With r2SCAN+rVV10, we obtain for orthorhombic BiSbSe3 (No. 31) an electron effective mass of 0.34 electron masses.
With MS-B86bl, we obtain for trigonal TiInNaF6 (No. 149) (remark: doubtful) an electron effective mass of 6.76 electron masses.
Calculations on monoclinic ordered Na2Al0.5In0.5I3 (No. 12) with DFT-PBEsol (remark: doubtful: it relaxed to a cell whose proportions differ from the given one's by over 8%) yield an electron effective mass of 0.31 electron masses.
Calculations on tetragonal NbVO5 (No. 129) with vdW-DF2 (remark: doubtful) yield an electron effective mass of 1.60 electron masses.
Calculations on SrCaO2 (P4/nmm) (2 + 2 superlattice) with DFT-PBEsol (remark: doubtful) yield an electron effective mass of 0.51 electron masses.
Calculations on Sr3AsCl3 (Pm-3m) with DFT (r2SCAN) yield an electron effective mass of 0.44 electron masses.
Calculations on monoclinic HgCu2GeSSe3 (No. 8) with hybrid DFT (HSE06) yield an electron effective mass of 0.08 electron masses.
With SCAN, we obtain for hexagonal NaCsS (No. 187) an electron effective mass of 0.33 electron masses.
With TASK, we obtain for CsRbTeF4Br2 (I-4m2) (remark: doubtful) an electron effective mass of 0.88 electron masses.
Calculations on triclinic ordered Hf0.75Zr0.25O2 (No. 1) with DFT (r2SCAN) yield an electron effective mass of 1.48 electron masses.
Calculations on KInS2 (P3m1) with DFT-PBEsol yield an electron effective mass of 0.22 electron masses.
With DFT (r2SCAN), we obtain for Cs2MnCl4Br2 (I4/mmm) an electron effective mass of 0.92 electron masses.